DFT results

SnMoS2Se2 (P-3m1, trigonal) by PET-OMat-S (machine-learned potential) (remark: doubtful: it includes the strain energy of another functional's geometry) -> ΔHf -0.33 eV/atom
rutile tungsten(IV) oxide (P4_2/mnm, tetragonal) by r2SCAN+D3(BJ) -> ΔHf -2.02 eV/atom [lab value: WO2 (P21/c): formation enthalpy -589.5 kJ/mol (298.15 K)]
niobium germanide Nb7Ge (Pm-3, cubic) by r2SCAN meta-GGA -> ΔHf -0.18 eV/atom
Ti5Ge3C (P6_3/mcm, hexagonal) by N12 -> ΔHf -0.91 eV/atom
In2Ga4Te5Se (Cm, monoclinic) by PET-MAD-S 1.6+D3(BJ) (machine-learned potential) -> ΔHf -0.47 eV/atom
vanadium nickel silicide VNi3Si2 (P-6m2, hexagonal) by DFT (PBEsol) -> ΔHf -0.35 eV/atom
intermetallic Cu3Co2PtNi2 (Fmmm, orthorhombic) by r2SCAN meta-GGA -> ΔHf 0.01 eV/atom
FeCo2Pt3 (Cm) by r2SCAN meta-GGA (remark: doubtful: it includes the strain energy of another functional's geometry) -> ΔHf -0.10 eV/atom
iron aluminum gallium silicide Fe6AlGaSi4 (P6/mmm, hexagonal) by rVV10 -> ΔHf -0.26 eV/atom
TaTe3Se (Ama2, orthorhombic) by r2SCAN meta-GGA -> ΔHf -0.35 eV/atom
LaFI2 (P63/mmc) by r2SCAN+D3(BJ) -> ΔHf -2.93 eV/atom
MnW3Co8 (P-4m2) by SevenNet-l3i5 (machine-learned potential) -> ΔHf -0.07 eV/atom
Hf3Nb3Ge2Si (P-62m, hexagonal) by mBEEF -> ΔHf -0.50 eV/atom
LaTlInYSe4 (P2/m, monoclinic) by TM -> ΔHf -1.37 eV/atom
MnPd5P (P4/mmm) by DFT (PBEsol) -> ΔHf -0.43 eV/atom
caesium cyanide (Pmmn, orthorhombic) by PET-MAD-S 1.6+D3(BJ) (machine-learned potential) -> ΔHf -0.43 eV/atom [lab value: CsCN (Pm-3m): formation enthalpy -121 kJ/mol (298.15 K)]
GaAl2P2As (P3m1, trigonal) by PET-MAD-S 1.6 (machine-learned potential) -> ΔHf -0.62 eV/atom
intermetallic Co4PtNi (Pmm2, orthorhombic) by DFT (PBEsol) -> ΔHf -0.01 eV/atom
manganese gallium germanide MnGaGe (P4/nmm, tetragonal), ferromagnetic by r2SCAN meta-GGA -> ΔHf -0.12 eV/atom
AsS2 (Pa-3, cubic) by RPA@r2SCAN (remark: doubtful: it includes the strain energy of another functional's geometry) -> ΔHf 0.18 eV/atom
zirconium iron arsenide Zr2FeAs2 (P6_3/mmc, hexagonal) by r2SCAN meta-GGA -> ΔHf -0.87 eV/atom
HfPtSSe3 (Cm, monoclinic) by PET-OMAD-S+D3(BJ) (machine-learned potential) -> ΔHf -0.86 eV/atom
Yb4SiSe3 (P2/c) by DFT (PBEsol) -> ΔHf -1.54 eV/atom
ErAuCu4 (F-43m) by DFT (PBEsol) -> ΔHf -0.32 eV/atom